DFT results

r2SCAN predicts that defect complex V_O + 2 H near the heterointerface of an amorphous ZrO2 film on amorphous Al2O3 (depth in a-Al2O3 = 0.1 Å, relative to interface 1) (remark: one site in one model; a metastable level in HSE06; a nearby site is lower; a lower state of another sort isn't counted; the same calculation in HSE06 missed its lab check) has a transition level above valence band of amorphous ZrO2 (+2/+1) of 3.42 eV.
HSE06 predicts that an O vacancy with added N near the interface of amorphous ZrO2 on amorphous SiO2 (0.3 Å into the amorphous ZrO2 from interface 1) (remark: one site in one model; a metastable level; the glass itself may hold the carrier; the defect moves or rebonds away from this site; includes a wider rearrangement of the stack; this method missed its lab check) has a transition level above valence band of amorphous ZrO2 (+4/+3) of 0.05 eV.